DFT results

In experiments on CrTe (NiAs type, P63/mmc), the ordered moment is 2.45 μB (for Cr). chromium monotelluride (space group Fm-3m) was studied in PBE, where its electronic density of states near the Fermi level (within about 0.2 eV) equals 0.435 states/eV per atom, its Fermi velocity averaged over the Fermi surface equals 6.972 10⁵ m/s, its spin polarization near the Fermi level equals 92.22 % and its largest on-site spin moment equals 3.756 Bohr magnetons.
Within PBE, a thin film exposing the (100) face of zirconium oxide (slab thickness of about 8 Å) is found to have an E_vac − E_CBM of 3.82 eV.
Within MACE-MPA-0 (machine-learned potential), ordered SnZr₀.₅Ti₀.₅O₃ (space group I4mm) (remark: doubtful: it relaxed to a cell whose proportions differ from the given one's by over 8%) is found to have a highest Γ-point phonon frequency of the simulation cell of 807.7 1/cm.
ordered BeSe₀.₅S₀.₅ (space group P-4m2) was studied in PBE+D3(BJ) (remark: doubtful: it includes the strain energy of another functional's geometry), where its E_mix (ref. BeSe and BeS, both F-43m) equals 13.46 meV atom⁻¹.